DFT results

In the lab, unstrained NiAs (niccolite, P63/mmc) shows a band gap of 0 eV (metallic, no gap). At the WC level, nickeline (NiAs) (P63/mmc) (+3% biaxial strain in the (10-10) plane) shows a theoretical band gap of 0.00 eV.

Experimentally, CaB6 (Pm-3m) has a Debye temperature of 1085 K. At the r²SCAN+D3(BJ) level, cubic calcium hexaboride (No. 221) shows a vL (polycrystal) of 10.65 km/s, a vt (polycrystal) of 6.134 km/s and a Debye temperature derived from elastic moduli of 941.0 K.

According to hybrid DFT (HSE06), Mn3Fe2Ni2 (Imm2) has a density of states N(E) averaged over approximately EF ± 0.2 eV of 0.280 states/eV per atom, a spin polarization near the Fermi level of -26.12 % and a largest atomic spin magnetic moment of 3.753 μB.

At the optB88-vdW level, hexagonal MgAuSb (No. 194) shows a density of states N(E) averaged over approximately EF ± 0.2 eV of 0.253 states/eV per atom.

According to GFN1-xTB (tight binding), orthorhombic Nb8Ni (No. 69) (under an applied pressure of 4 GPa) has a V/N of 17.9 Å³ per atom.

At the hybrid DFT (HSE06) level, monoclinic Sr2ZrSnO6 (No. 12) (at the lattice parameters of Sr2ZrTiO6) shows a theoretical minimum direct band gap of 6.258 eV.

At the hybrid DFT (HSE06) level, orthorhombic Ba3ZnO4 (No. 38) shows a V/N of 22.2 Å³ per atom.

At the DFT (r2SCAN) level, monoclinic barium antimonate (No. 15) shows a mass per unit volume of 5.695 g cm⁻³, a mean nearest-neighbour distance of 2.067 angstrom, a cell parameter a of 7.670 angstrom, a unit cell dimension b of 18.36 angstrom, a unit cell dimension c of 5.506 angstrom and an angle β between the conventional lattice vectors a and c of 134.1 deg.

According to HISS+SOC, orthorhombic AtBr2F (No. 36) has an electron band mass of 1.17 mₑ.

At the DFT (r2SCAN) level, triclinic In5SnSb2AsTe (No. 1) shows a V/N of 34.3 Å³ per atom.

At the DFT (PBEsol) level, tetragonal Mg4Sb2N (No. 139) (at the lattice parameters of Mg4Bi2N) shows a compression modulus of 53 GPa.

According to PBEsol+DMFT, Ba2CoZnSe6 (Fm-3m) has a highest long-lived on-site d-electron moment in the paramagnetic (PM) phase of 0.776 μB, a max. instantaneous d moment of 1.508 μB and a quasiparticle mass enhancement 1/Z of 1.436.

According to optB88-vdW+SOC, tetragonal ScTa4Fe5 (No. 123) has a density of states N(E) averaged over approximately EF ± 0.2 eV of 0.756 states/eV per atom, a largest atomic spin magnetic moment of 1.097 μB and a largest magnitude of the atomic orbital moment μL of 0.039 μB.

According to r²SCAN+D3(BJ), D03 Cu3Al (ε_biax = -1.5% in the (110) plane) has a density of states N(E) averaged over approximately EF ± 0.2 eV of 0.251 states/eV per atom and a mean carrier speed at the Fermi energy of 12.31 10⁵ m/s.

At the DFT (PBEsol) level, monoclinic Ag2BiSbO4 (No. 5) (remark: doubtful: two programs disagree under PBEsol) shows a V/N of 17.6 Å³ per atom.

At the PET-OMat-S (machine-learned potential) level, tetragonal Cr8Al (No. 139) shows a formation energy of -0.02 eV per atom.

According to DFT (r2SCAN), orthorhombic titanium dinitride (No. 58) (at the lattice parameters of RuN2) has a density of states N(E) averaged over approximately EF ± 0.2 eV of 0.108 states/eV per atom.

According to PBEsol+DMFT, tetragonal Ag8Fe (No. 139) (remark: not the ground state) has a highest long-lived on-site d-electron moment in the paramagnetic (PM) phase of 2.787 μB and a max. instantaneous d moment of 2.855 μB.

According to MACE-MPA-0 (machine-learned potential), monoclinic RbKTe5 (No. 8) has a lowest optical phonon frequency at Γ (imaginary shown as negative) of 28.97 cm-1.

According to DFT (r2SCAN), BaPb3 (R-3m) (-0.8% biaxial strain in the (0001) plane) has an out-of-plane strain normal to (0001) of 0.476 %.

According to HSE06+D3(BJ), monoclinic C6N6O3 (No. 4) (ε_biax = +0.75% in the (001) plane) has a theoretical band gap of 3.78 eV.

At the DFT (PBEsol) level, tetragonal MgMn4S4Te (No. 119) shows a formation energy of -0.47 eV per atom.

At the PET-MAD-S 1.6 (machine-learned potential) level, rhombohedral Pt3AuSn8 (No. 148) shows a shear modulus (VRH average) of 9.50 GPa, an isotropic Young's modulus in the Voigt–Reuss–Hill (VRH) scheme of 27.51 GPa, a second-order elastic constant C11 of 105.7 GPa, a second-order elastic constant C12 of 79.48 GPa, a second-order elastic constant C13 of 81.40 GPa and a second-order elastic constant C33 of 109.9 GPa.

According to r²SCAN+D3(BJ), trigonal Nb3TeS5 (No. 157) (at the lattice parameters of Zr3TeS5) has a density of states N(E) averaged over approximately EF ± 0.2 eV of 0.841 states/eV per atom.